DFT results

1. a Si dangling bond (backed by two Ge and one O) near the interface of HfO2/SiO2 on Si0.75Ge0.25(001) strained to Si, 0.4 Å into the Si0.75Ge0.25 from interface 4, the lower (001) face of Si0.75Ge0.25 against SiO2, total charge 0, reaction: Si-H + H2S → Si-SH + H2: RPBE + transition-state theory with a kT/h prefactor (remark: one path at one site in one model; not checked against measurements) log10 of the ZPE-corrected forward rate constant in s⁻¹ at 125 °C -3.9, log10 of the ZPE-corrected forward rate constant in s⁻¹ at 400 °C 3.2
2. vacant O site near the interface of orthorhombic-phase HfO2(100) on amorphous SiO2, 5.0 Å into the amorphous SiO2 from interface 1, total charge +1, reaction: Si-H-Si → Si-Si + H on a nearby anion: HSE06 + transition-state theory with a kT/h prefactor (remark: one path at one site in one model; not checked against measurements) log10 of the ZPE-corrected forward rate constant in s⁻¹ at 125 °C -4.8, log10 of the ZPE-corrected forward rate constant in s⁻¹ at 400 °C 2.7
3. regular hafnium–oxygen bond near the interface of HfO2 on GaAs(110), 1.8 Å into the amorphous HfO2 from interface 1, the upper (110) face of GaAs against HfO2, total charge 0, reaction: Hf-O + H2 → Hf-H + H-O: HSE06 + transition-state theory with a kT/h prefactor (remark: one path at one site in one model; the reactants have a lower arrangement; not checked against measurements) log10 of the ZPE-corrected forward rate constant in s⁻¹ at 125 °C 1.1, log10 of the ZPE-corrected forward rate constant in s⁻¹ at 400 °C 6.1
4. Si0.75Ge0.25(110)/SiO2 interface with Si0.75Ge0.25 pseudomorphically strained to Si, Si dangling bond (backed by three Si, a centre of the Pb family) near the interface, 0.9 Å into the Si0.75Ge0.25 from interface 1, total charge 0, reaction: Si-H → bare Si + H on a nearby anion: HSE06 + transition-state theory with a kT/h prefactor (remark: one path at one site in one model; this method missed its lab check) log10 of the ZPE-corrected forward rate constant in s⁻¹ at 125 °C -12.9, log10 of the ZPE-corrected forward rate constant in s⁻¹ at 400 °C -2.1
5. Ge dangling bond bonded to two Si atoms and one Ge atom near the interface between SiO2 and fully relaxed Si0.5Ge0.5(001), 1.4 Å into the Si0.5Ge0.5 from interface 1, total charge 0, reaction: Ge-H + H2O → Ge-OH + H2: r2SCAN+rVV10 + transition-state theory with a kT/h prefactor (remark: one path at one site in one model; not checked against measurements) log10 of the ZPE-corrected forward rate constant in s⁻¹ at 125 °C -4.3, log10 of the ZPE-corrected forward rate constant in s⁻¹ at 400 °C 2.9, log10 of the ZPE-corrected reverse rate constant in s⁻¹ at 125 °C -1.1, log10 of the ZPE-corrected reverse rate constant in s⁻¹ at 400 °C 4.9
6. O vacancy in the near-interface region of SiO2 on polar-face GaN, 3.0 Å into the amorphous SiO2 from interface 1, the Ga face, (0001), of GaN against SiO2, total charge 0, reaction: Si-Si + H2O → Si-OH + H-Si: HSE06 + transition-state theory with a kT/h prefactor (remark: one path at one site in one model; may include a change elsewhere in the stack; not checked against measurements) log10 of the ZPE-corrected forward rate constant in s⁻¹ at 125 °C 1.0, log10 of the ZPE-corrected forward rate constant in s⁻¹ at 400 °C 6.1, log10 of the ZPE-corrected reverse rate constant in s⁻¹ at 125 °C -8.5, log10 of the ZPE-corrected reverse rate constant in s⁻¹ at 400 °C 0.5
7. an O vacancy near the interface of amorphous Al2O3 on amorphous SiO2, 2.6 Å into the amorphous Al2O3 from interface 1, total charge 0, reaction: the O vacancy + H2 → 2 H on its cations: HISS + transition-state theory with a kT/h prefactor (remark: one path at one site in one model; not checked against measurements) log10 of the ZPE-corrected forward rate constant in s⁻¹ at 125 °C 8.4, log10 of the ZPE-corrected forward rate constant in s⁻¹ at 400 °C 10.5, log10 of the ZPE-corrected reverse rate constant in s⁻¹ at 125 °C -20.1, log10 of the ZPE-corrected reverse rate constant in s⁻¹ at 400 °C -6.4
8. Si dangling bond backed by two O and one Si near the SiO2/Si(111) interface, 1.4 Å into the amorphous SiO2 from interface 1, total charge -1, reaction: Si-H + H in a bond of the channel → bare Si + H2: HSE06 + transition-state theory with a kT/h prefactor (remark: one path at one site in one model; the bonds that change differ from those named; a lower spin state wasn't relaxed; this method missed its lab check) log10 of the ZPE-corrected forward rate constant in s⁻¹ at 125 °C -7.5, log10 of the ZPE-corrected forward rate constant in s⁻¹ at 400 °C 1.0, log10 of the ZPE-corrected reverse rate constant in s⁻¹ at 125 °C 9.1, log10 of the ZPE-corrected reverse rate constant in s⁻¹ at 400 °C 10.9
9. three-coordinated Si defect (2 × N, 1 × O neighbors) near the interface of Si(001) with Si4O5N2, 1.9 Å into the amorphous Si4O5N2 from interface 1, total charge 0, reaction: Si-F + H2O → Si-OH + HF: HSE06 + transition-state theory with a kT/h prefactor (remark: one path at one site in one model; not checked against measurements) log10 of the ZPE-corrected forward rate constant in s⁻¹ at 125 °C -11.4, log10 of the ZPE-corrected forward rate constant in s⁻¹ at 400 °C -1.3, log10 of the ZPE-corrected reverse rate constant in s⁻¹ at 125 °C -8.1, log10 of the ZPE-corrected reverse rate constant in s⁻¹ at 400 °C 0.7
10. C DB backed by three Si atoms near the interface of SiO2 with the polar faces of 4H-SiC, interface model 3, 0.8 Å into the 4H-SiC from interface 2, the C face, (000-1), of 4H-SiC against SiO2, total charge 0, reaction: C-H → bare C + H on a nearby anion: HSE06 + transition-state theory with a kT/h prefactor (remark: one path at one site in one model; this method missed its lab check) log10 of the ZPE-corrected forward rate constant in s⁻¹ at 125 °C -24.9, log10 of the ZPE-corrected forward rate constant in s⁻¹ at 400 °C -9.2
11. oxygen vacancy near the a-SiO2/β-Ga2O3(-201) interface, 5.1 Å into the amorphous SiO2 from interface 1, total charge 0, reaction: Si-Si + H2O → Si-OH + H-Si: HSE06 + transition-state theory with a kT/h prefactor (remark: one path at one site in one model; an end point may not be fully relaxed; not checked against measurements) log10 of the ZPE-corrected forward rate constant in s⁻¹ at 125 °C -1.1, log10 of the ZPE-corrected forward rate constant in s⁻¹ at 400 °C 4.8, log10 of the ZPE-corrected reverse rate constant in s⁻¹ at 125 °C -18.5, log10 of the ZPE-corrected reverse rate constant in s⁻¹ at 400 °C -5.5
12. near-interface Al-O bond (regular, non-defective) in the Al2O3/GaAs(001) stack with the As-terminated substrate, 2.7 Å into the amorphous Al2O3 from interface 1, the upper As-terminated (001) face of GaAs against Al2O3, total charge 0, reaction: Al-O + H2 → Al-H + H-O: RPBE + transition-state theory with a kT/h prefactor (remark: one path at one site in one model; the bonds that change differ from those named; not checked against measurements) log10 of the ZPE-corrected forward rate constant in s⁻¹ at 125 °C -1.7, log10 of the ZPE-corrected forward rate constant in s⁻¹ at 400 °C 4.5, log10 of the ZPE-corrected reverse rate constant in s⁻¹ at 125 °C 6.6, log10 of the ZPE-corrected reverse rate constant in s⁻¹ at 400 °C 9.4